With r²SCAN+rVV10, we obtain for two parallel MoSi2N4 layers sliding from AbBcBbA BcCaCcB to AbBcBbA CaAbAaC registry (P⊥ = 1 GPa, sites bottom → top, anions uppercase) (remark: not checked against measurements) a 2D stiffness coefficient C11 of a single layer of 579.1 N/m and a 2D stiffness coefficient C12 of a single layer of 167.3 N/m.